Computed values

formula; symmetry; case; theory; remark; result
α-AlF3(01-12) at its sixfold site; -; reaction Al(OiPr)* + F* + iPrOH(g) → Al(OiPr)2* + HF(g) at a top Al atom (originally bonded to 6 F), 1.92 nm² cell; rev-vdW-DF2//r2SCAN+rVV10; "not checked against measurements; a state may be metastable"; ligand-uptake reaction energy 0.45 eV
wurtzite gallium(III) nitride; #186; oxygen–vacancy defect pair (O_{N}–V_{Ga}), M_tot = 2 μ_B at q = 0, M_tot = 1 μ_B at q = -1; DD-r2SCAN; "the spin is unsure; such values missed their lab check"; "classical (Franck-Condon) emission energy for radiative electron capture at charge 0 1.32 eV; vertical electron photoionization energy of the defect in charge state -1 2.53 eV; vertical emission energy for recombination of a valence band hole with the defect in charge state -1 1.16 eV; vertical optical transition energy for hole ionization at q = 0 2.37 eV"
amorphous In-Ga-Zn-O (In:Ga:Zn = 1:2:1); -; O atom (bonded to 2 Ga and 2 Zn at 1.89 to 2.18 Å), defect-free, melt-quenched sample 8; r²SCAN; "such values missed their lab check; a learned potential made the glass"; "¹⁷O quadrupolar coupling constant C_Q 2.82 MHz; quadrupole asymmetry parameter η 0.65"
(100) crystal face of the δ form of ZnCl2; -; reaction Zn(OH)2* → Zn vacancy + Zn(OH)2(g) at a top Zn atom (originally bonded to 4 Cl), simulation cell with a 1.82 nm² cross-section parallel to the surface; rev-vdW-DF2//r2SCAN+rVV10; "not checked against measurements; a state may be metastable"; energy to desorb the etch product 3.15 eV
diamond cubic silicon; #227; gold–tellurium defect pair (Au_{Si}–Te_{Si}), charge 0, spin 1/2, about Cs symmetry, nucleus: Si with 4 Si at 2.36 to 2.37 Å, 5.9 Å from the atom with the most spin, mean of 2 alike; DD-PBE0 on HSE06 geometries; -; site spin magnetisation (Voronoi-cell integration) 0.035 electrons
the reaction SiH3Cl* → SiH2Cl* + H* on Si-terminated IrSi(011) (axes b < a < c) precovered with 8.9 Cl per nm²; -; 1.57 nm² cell; harmonic transition-state theory on r2SCAN+rVV10//rev-vdW-DF2; "the same calculation in rev-vdW-DF2 missed its lab check on clean surfaces' barriers; the saddle has no imaginary mode on a rigid slab; any barrier to entering the layer is left out; DFT didn't follow the whole path"; log10 of the reactive uptake coefficient at 300 °C, excluding site blocking by the layer -7.2
ordered Hf0.5Zr0.5O2; #7; yttrium–hydrogen defect pair (Y_{Hf}–H_{i}), chemically ordered alloy, most stable configuration at every charge state; HSE; not checked against measurements; "ΔE_f (q = 0) at a hydrostatic volume change ΔV/V_0 = -1.5% 163 meV; ΔE_f (q = 0) at a hydrostatic volume change ΔV/V_0 = +1.5% -158 meV; change in defect formation energy at -2% biaxial strain in the (001) plane for charge state 0 284 meV; change in defect formation energy at +2% biaxial strain in the (001) plane for charge state 0 -247 meV; formation energy change ΔE_form of the defect in charge state 0 (uniaxial stress ∥ [100], -1% strain) 42 meV; formation energy change ΔE_form of the defect in charge state 0 (uniaxial stress ∥ [100], +1% strain) -37 meV"
amorphous In-Ga-Zn-O (In:Ga:Zn = 2:3:1); -; "In atom (bonded to 6 O; 3.83 Å from the defect) at interstitial H (charge -1; as a hydroxyl; nearest metals Ga at 2.3 Å, Ga at 2.3 Å, Ga at 2.7 Å, In at 2.8 Å and In at 2.9 Å)"; LAK on r2SCAN geometries; "such values missed their lab check, which had only other elements; a learned potential made the glass; metals trap two of the electrons, and in HSE06 such forms are almost never as stable as charge +1"; ¹¹⁵In quadrupolar coupling constant C_Q -241 MHz